Within r2SCAN+rVV10, Ti6Al4Na2RbN13 [P3m1] is found to have a formation energy with respect to competing phases of 35 meV per atom.